HfTiN2Cl2 (Pmm2) by PBE+D3(BJ) (remark: doubtful) -> conduction-band effective mass 0.48 m0
tetragonal Ba₂SrPbSn₄O₁₂ (I4/mmm) by mBJ -> conduction-band effective mass 0.26 m0
monoclinic GeSn₃Si₂N₈ (Pm) by DFT-PBEsol -> conduction-band effective mass 0.24 m0
cubic CsKMg₂F₆ (Fm3̄m) by PBE+D3 -> conduction-band effective mass 0.48 m0
monoclinic In₆Se₃TeS₂ (Cm) by r²SCAN+rVV10 -> conduction-band effective mass 0.13 m0
CdAlGaTe4 (I-4) by DFT (LDA) -> conduction-band effective mass 0.47 m0
WSSe (R3m), sheet, 2 layers by PBE+rVV10L (remark: doubtful) -> conduction-band effective mass 0.68 m0
hexagonal CaMgCdS₃ (P6̄2m) by rev-vdW-DF2 -> conduction-band effective mass 0.26 m0
orthorhombic InAl₃As₄ (Amm2) by DFT (r2SCAN) -> conduction-band effective mass 0.31 m0
3R-MoSe2 (R3m), sheet, 3 layers by PBE+D3(BJ) -> conduction-band effective mass 0.66 m0
tetragonal NaAgCl₂ (P4/mmm) by DFT-PBE -> conduction-band effective mass 0.31 m0
In3GaTe4 (Pm), sheet, 3 layers by PBEsol+D3(BJ) -> conduction-band effective mass 0.12 m0
ZrTi2GeO8 (Pm) by revPBE -> conduction-band effective mass 1.71 m0
LiSr3AsO6 (R-3c) by PBEsol+D3 -> conduction-band effective mass 0.44 m0
monoclinic Mg₂Ge₂As₃P (C2) by DFT-PBE -> conduction-band effective mass 0.08 m0
monoclinic SnGeS₄ (P2/m) by optB88-vdW -> conduction-band effective mass 0.50 m0
HfZrSe4 (P2/c), sheet, 2 layers by rev-vdW-DF2 (remark: doubtful) -> conduction-band effective mass 0.34 m0
tetragonal InGa₂Al₂As₅ (I4̄m2) by DFT-PBEsol -> conduction-band effective mass 0.05 m0
triclinic GeSiS₃O (P1) by DFT (r2SCAN) (remark: doubtful) -> conduction-band effective mass 0.97 m0
monoclinic arsenic selenide (C2/m), 2D sheet, 1 layer by GLLB-SC -> conduction-band effective mass 0.13 m0
Ga3Al5As8 (Cm) by PBE+D3 -> conduction-band effective mass 0.09 m0
monoclinic Sn₃S₂Se₄ (Cm) by DFT (LDA) -> conduction-band effective mass 0.28 m0
perovskite MgGeO3 (Pnma) by DFT-PBEsol -> conduction-band effective mass 0.38 m0
tetragonal PbZnO₂ (P4mm), 2D sheet, 1 layer by r²SCAN+rVV10 -> conduction-band effective mass 0.45 m0